Calculated properties

Crystal  Symmetry  Theory  Remark  Mean electronic relative permittivity  Long-wavelength refractive index (mean over directions)
ZnCdSSe  #25  PBEsol  doubtful  7.024  2.650